First-principles data

Within HSE06 on r2SCAN geometries, an O atom (bonded to 2 In and 1 Ga at 1.82 to 2.18 Å) in a-InGaZnO₄ obtained at a quenching rate of 3 K ps⁻¹ (melt-quench model no. 7, without defects) (remark: such values missed their lab check; a learned potential made the glass) is found to have a quadrupole coupling C_Q of ¹⁷O of 4.62 MHz.